Simulation summary

Formula, Space group, Method, Δn, Refractive index
orthorhombic K2PdTe2, "Immm, #71", "r2SCAN, of the electrons alone, at long wavelengths", 1.362, 2.657